DFT results

ZrF4(-111) in the β phase, ligand transfer F* + Zn(C2H5)2 → C2H5* + ZnF(C2H5), which hands C2H5 to a top Zr atom (originally bonded to 6 F), surface area of 1.80 nm² per cell / r²SCAN+rVV10 (remark: not checked against measurements; the product has a lower form) / energy of reaction between the separated reactants and the separated products: 1.84 eV / reaction energy of the product desorption step: 2.26 eV
CH2CHCHC adsorbed on Al/Cu-terminated θ-CuAl2(101) / optB88-vdW//rev-vdW-DF2 (remark: the same calculation in rev-vdW-DF2 missed its lab check; the surface itself rearranges) / ΔE_form (ref. CH4(g) and H2(g)): 4.76 eV